Simulation summary

With r²SCAN+rVV10, we obtain for a silicon adatom on copper (110) (remark: this method missed its lab check on barriers) an adatom migration barrier for hopping in the most favourable direction of 0.333 eV, a hopping diffusion barrier along the second easiest direction of 1.641 eV and an exchange-mechanism migration barrier of the adatom at the surface of 0.332 eV.
Calculations on a lone W adatom on the Zn-alloyed Al(111) surface, with Zn in 25% of top-layer sites with RPBE (remark: not checked against measurements; the adatom is metastable, as it's lower once it enters or rearranges the surface; it may sink or react before it hops; the adatom is partly embedded, or the surface buckles under it; functionals disagree on its spin; the added element's arrangement is assumed) yield an adatom migration barrier for hopping in the most favourable direction of 1.008 eV and an exchange-mechanism migration barrier of the adatom at the surface of 0.461 eV.
Calculations on a single Ag adatom on monolayer 1T-SnS2 with rev-vdW-DF2 (remark: the same calculation in r2SCAN+rVV10 missed its lab check on barriers) yield an adatom migration barrier for hopping in the most favourable direction of 0.279 eV.
Calculations on a single Al adatom on Au(100) with DFT-PBEsol (remark: the same calculation in r2SCAN+rVV10 missed its lab check on barriers) yield an adatom migration barrier for hopping in the most favourable direction of 0.910 eV and an exchange-mechanism migration barrier of the adatom at the surface of 0.152 eV.
Calculations on an isolated Ni adatom on Ru(0001) under 1.5% biaxial tensile strain with DFT-PBEsol (remark: not checked against measurements) yield an adatom migration barrier for hopping in the most favourable direction of 0.331 eV.
With DFT-PBEsol, we obtain for a single Cr atom adsorbed on monolayer 1T-PtS$_{2}$ (remark: the same calculation in r2SCAN+rVV10 missed its lab check on barriers; a closer site of lower spin may have been missed) an adatom migration barrier for hopping in the most favourable direction of 0.263 eV.
Calculations on an adsorbed N monomer on the clean (0001) surface of beta-Si$_{3}$N$_{4}$ with DFT-PBEsol (remark: the same calculation in r2SCAN+rVV10 missed its lab check on barriers; it may sink or react before it hops; the surface is metastable, as it has a lower form) yield an adatom migration barrier for hopping in the most favourable direction of 2.572 eV.
With RPBE, we obtain for a single Au adatom on Pt(111) under 1.5% of biaxial tension (remark: not checked against measurements) an adatom migration barrier for hopping in the most favourable direction of 0.195 eV.